Simulation summary

Q: What does ωB97M-V/SMD//B3LYP-D4 with no outer waters give for aqueous [VO(C2H5O7P2)(OH)(H2O)2]²⁻ (distorted octahedral, doublet, ligand bound by 2 phosphoryl O, protonated at alcohol O and phosphoryl O; ligand, in any protonation state: 1-hydroxyethane-1,1-diphosphonate)?
A: The lowest Wiberg bond order from V to the ligand's phosphoryl O is 0.41, the maximum Wiberg bond index between V and ligand phosphoryl O is 0.44, the WBI for the terminal V–oxo bond is 1.95, the Wiberg bond order of the V–hydroxide bond is 0.62, the smallest Wiberg bond order among the V–OH2 bonds is 0.11 and the maximum V–OH₂ Wiberg bond index is 0.27.